Simulation summary

With PBEsol on r2SCAN geometries, we obtain for Co interstitial in carbon-doped oxide (SiCOH) with CH3:Si = 2:3 (charge +1, Fermi level at mid-gap, mean over cells' lowest sites) (remark: not checked against measurements; the glass is a bond-switching model) a dissolution energy relative to bulk Co of 3.69 eV and a solution energy relative to a free Co atom of -2.13 eV.
With rev-vdW-DF2 on r2SCAN+rVV10 geometries, we obtain for one NO molecule in Si42C10O64 model of amorphous silicon oxycarbide containing 9 at.% carbon and no hydrogen (at one cell's lowest site, centred 3.09 Å from the nearest atom of the undisturbed glass, closest contact N to O 2.87 Å) (remark: not checked against measurements; the glass is a bond-switching model; the search can miss sites where the gas takes an electron or reacts) a dissolution energy (referenced to the free gas, negative if favorable) of -0.33 eV.
Calculations on an Al_i center in cubic TaC (space group Fm-3m) with RPBE on r2SCAN geometries (remark: not checked against measurements) yield a dissolution energy of Al, referenced to bulk Al of 8.00 eV.
Calculations on an Ag_Mo center in tetragonal Mo2N (space group I41/amd) with PBEsol on r2SCAN geometries (remark: not checked against measurements; the host's order may not be its lowest; the perfect host can distort, which makes this less sure; may not be converged with the cell's size) yield a defect formation energy of dissolved Ag, chemical potentials fixed by bulk Ag and bulk Mo of 1.66 eV.
Calculations on one CO molecule in low-k organosilicate glass (SiCOH) with a 1:1 CH3:Si ratio (Si22C22O33H66 supercell) (at one cell's lowest site, centred 1 Å from the nearest atom of the undisturbed glass, closest contact O to H 2.65 Å) with r2SCAN on r2SCAN+rVV10 geometries (remark: not checked against measurements; the glass is a bond-switching model) yield a dissolution energy (referenced to the free gas, negative if favorable) of -0.05 eV.
Calculations on one CH4 molecule in P-doped amorphous SiO2 (PSG) with eight Si atoms for every P atom (simulation cell Si32P4O74) (at one cell's lowest site, centred 2.77 Å from the nearest atom of the undisturbed glass, closest contact H to O 2.48 Å) with rev-vdW-DF2 on r2SCAN+rVV10 geometries (remark: not checked against measurements; the glass is a bond-switching model) yield a dissolution energy (referenced to the free gas, negative if favorable) of 0.00 eV.
With PBEsol on rescaled r2SCAN geometries, we obtain for the V_Al–B complex in cubic NiAl (space group Pm-3m) (B next to 8 Ni and 6 Al, including the vacancy's formation, B taken from α-rhombohedral B, removed Al referred to the pure element) (remark: not checked against measurements) a heat of solution without zero-point correction of 2.12 eV.
With rev-vdW-DF2 on r2SCAN+rVV10 geometries, we obtain for one H2O molecule in 7 at.% F-doped silica glass (SiOF) modeled as Si36F8O68 (at one cell's lowest site, centred 2.64 Å from the nearest atom of the undisturbed glass, closest contact H to O 1.91 Å) (remark: not checked against measurements; the glass is a bond-switching model) a dissolution energy (referenced to the free gas, negative if favorable) of -0.40 eV.
Calculations on Si_i in amorphous Ti47N33O20 (relaxed from the largest voids, mean over sites) with PBEsol on r2SCAN geometries (remark: not checked against measurements; a learned potential made the glass) yield a dissolution energy relative to bulk Si of 0.65 eV.
Calculations on an extra Ru atom in amorphous Si3N4 (charge +3, Fermi level at mid-gap, mean over cells' lowest sites) with PBEsol on r2SCAN geometries (remark: not checked against measurements; a learned potential made the glass; the guest binds to a flaw of the glass in some cells) yield a dissolution energy relative to bulk Ru of 5.47 eV and a solution energy relative to a free Ru atom of -2.30 eV.
With r2SCAN, we obtain for the V_Ta–O complex in trigonal Ta2N (space group P-31m) (O next to 5 Ta and 2 N, including the vacancy's formation, O taken from H2O with release of H2, removed Ta referred to the pure element) (remark: not checked against measurements) a heat of solution without zero-point correction of 1.63 eV and an E_sol (with ZPE) of 1.42 eV.
With r2SCAN, we obtain for an extra Mg atom in fluorosilicate glass (SiOF) with 7% F (charge +1, Fermi level at mid-gap, mean over cells' lowest sites) (remark: not checked against measurements; the glass is a bond-switching model) a dissolution energy relative to bulk Mg of 0.56 eV and a solution energy relative to a free Mg atom of -1.15 eV.
With RPBE on rescaled r2SCAN geometries, we obtain for O trapped at a vacancy of Al in PtAl2 (space group Fm-3m) (O next to 3 Al, one Pt atom moved from its own site to a site of Al, including the vacancy's formation, O taken from O2 gas, removed Al referred to the pure element) (remark: not checked against measurements) a heat of solution without zero-point correction of 0.01 eV and a solution energy E_sol with r²SCAN ZPE of 0.03 eV.
With r2SCAN+rVV10, we obtain for one CH4 molecule in amorphous Si28B6P4O75 (BPSG, 3 B : 2 P : 14 Si) (at one cell's lowest site, centred 2.93 Å from the nearest atom of the undisturbed glass, closest contact H to O 2.55 Å) (remark: not checked against measurements; the glass is a bond-switching model) a dissolution energy (referenced to the free gas, negative if favorable) of -0.29 eV and a ZPE correction to E_sol of 0.05 eV.
Calculations on one N2 molecule in bond-switching model of amorphous SiO2 at normal density (at one cell's lowest site, centred 3.25 Å from the nearest atom of the undisturbed glass, closest contact N to O 3.13 Å) with r2SCAN on r2SCAN+rVV10 geometries (remark: not checked against measurements; the glass is a bond-switching model) yield a dissolution energy (referenced to the free gas, negative if favorable) of -0.08 eV.
With r2SCAN, we obtain for Sn on Ru's site in RuAl (space group Pm-3m) (remark: not checked against measurements; may not be converged with the cell's size) a defect formation energy of dissolved Sn, chemical potentials fixed by bulk Sn and bulk Ru of 1.03 eV.
With PBEsol on r2SCAN geometries, we obtain for an Au_i center in hexagonal TaSi2 (space group P6222) (remark: not checked against measurements) a dissolution energy of Au, referenced to bulk Au of 4.64 eV.
Calculations on one CH4 molecule in non-crystalline SiOCN with 11 atom % H (represented by Si40O40N18C10H14) (at one cell's lowest site, centred 2.76 Å from the nearest atom of the undisturbed glass, closest contact H to H 2.38 Å) with rev-vdW-DF2 on r2SCAN+rVV10 geometries (remark: not checked against measurements; the glass is a bond-switching model) yield a dissolution energy (referenced to the free gas, negative if favorable) of -0.31 eV.
With r2SCAN+rVV10, we obtain for one Ne atom in HfO2 (amorphous) (at one cell's lowest site, centred 2.54 Å from the nearest atom of the undisturbed glass, closest contact Ne to O 2.60 Å) (remark: not checked against measurements; a learned potential made the glass) a dissolution energy (referenced to the free gas, negative if favorable) of 0.05 eV and a ZPE correction to E_sol of 0.03 eV.
With r2SCAN+rVV10 on r2SCAN geometries, we obtain for Mo_i in amorphous AlN (charge +3, Fermi level at mid-gap, mean over cells' lowest sites) (remark: not checked against measurements; a learned potential made the glass) a dissolution energy relative to bulk Mo of 4.29 eV and a solution energy relative to a free Mo atom of -1.69 eV.
With optB86b-vdW on r2SCAN geometries, we obtain for Ni on Nb's site in Nb2N (space group P-31m) (remark: not checked against measurements) a defect formation energy of dissolved Ni, chemical potentials fixed by bulk Ni and bulk Nb of 2.34 eV.
Calculations on interstitial F in Ni3Si (space group Pm-3m) (most stable site, F next to 1 Si and 3 Ni, F taken from F2 gas) with r2SCAN+rVV10 on rescaled r2SCAN geometries (remark: not checked against measurements) yield a heat of solution without zero-point correction of 1.71 eV and a solution energy E_sol with r²SCAN ZPE of 1.75 eV.
With r2SCAN, we obtain for an extra Sc atom in amorphous SiO2 (charge 0, mean over cells' lowest sites) (remark: not checked against measurements; a learned potential made the glass) a dissolution energy relative to bulk Sc of 0.44 eV and a solution energy relative to a free Sc atom of -3.57 eV.
With optB86b-vdW on r2SCAN geometries, we obtain for a Zn_Ti center in cubic TiC (space group Fm-3m) (remark: not checked against measurements) a defect formation energy of dissolved Zn, chemical potentials fixed by bulk Zn and bulk Ti of 6.34 eV.
With r2SCAN on r2SCAN+rVV10 geometries, we obtain for one Kr atom in low-k organosilicate glass (SiCOH) with a 1:3 CH3:Si ratio (Si30C10O55H30 supercell) (at one cell's lowest site, centred 2.65 Å from the nearest atom of the undisturbed glass, closest contact Kr to H 2.87 Å) (remark: not checked against measurements; the glass is a bond-switching model) a dissolution energy (referenced to the free gas, negative if favorable) of -0.05 eV.
Calculations on an extra Ir atom in hydrogenated amorphous silicon nitride (SiN:H) with 20% H (charge -1, Fermi level at mid-gap, mean over cells' lowest sites) with DD-PBE0 on r2SCAN geometries (remark: not checked against measurements; the glass is a bond-switching model) yield a solution energy relative to a free Ir atom of -5.14 eV.
Calculations on B_i in amorphous WN (relaxed from the largest voids, mean over sites) with RPBE on r2SCAN geometries (remark: not checked against measurements; a learned potential made the glass; the glass settled further at some sites) yield a dissolution energy relative to bulk B of 0.26 eV.
With PBEsol on r2SCAN geometries, we obtain for a Cu_Ta center in tetragonal Ta4N3 (space group I4/mmm) (an ordered alloy, the lowest of the inequivalent sites, rich limits set by the pure elements or spontaneous vacancies, ignoring other compounds) (remark: not checked against measurements) a heat of solution of bulk copper at the Ta-rich limit of 1.80 eV and a heat of solution of bulk copper at the N-rich limit of 0.79 eV.
With r2SCAN, we obtain for Mo_i in amorphous HfAl2O5 (charge 0, mean over cells' lowest sites) (remark: not checked against measurements; a learned potential made the glass; the glass settled further in some cells) a dissolution energy relative to bulk Mo of 4.29 eV and a solution energy relative to a free Mo atom of -1.32 eV.
Calculations on Ni interstitial in carbon-doped oxide (SiCOH) with CH3:Si = 2:3 (charge +2, Fermi level at mid-gap, mean over cells' lowest sites) with DD-PBE0 on r2SCAN geometries (remark: not checked against measurements; the glass is a bond-switching model) yield a solution energy relative to a free Ni atom of -0.78 eV.
Calculations on one Kr atom in hydrogenated amorphous SiC with 42 atomic percent hydrogen (simulated as Si40C44H60) (at one cell's lowest site, centred 2.44 Å from the nearest atom of the undisturbed glass, closest contact Kr to H 2.59 Å) with r2SCAN+rVV10 (remark: not checked against measurements; the glass is a bond-switching model) yield a dissolution energy (referenced to the free gas, negative if favorable) of -0.08 eV and a ZPE correction to E_sol of 0.01 eV.
With rev-vdW-DF2 on r2SCAN+rVV10 geometries, we obtain for one N2 molecule in amorphous organosilicate dielectric (SiCOH) with a CH2 bridge fraction of 0.25 (model composition Si32C16O48H32) (at one cell's lowest site, centred 2.76 Å from the nearest atom of the undisturbed glass, closest contact N to H 2.59 Å) (remark: not checked against measurements; the glass is a bond-switching model) a dissolution energy (referenced to the free gas, negative if favorable) of -0.29 eV.